Calculated properties

Compound & Space group & Case & Functional & Curie-Weiss temperature from HSE06 energy mapping [K] & experiment \\
\hline
β-MnO2 & P42/mnm & transition: either & HSE06 fit to orders & -149 & Curie-Weiss temperature = -783 K (β (rutile), single crystal, Curie-Weiss fit above the Néel temperature, magnetic susceptibility) \\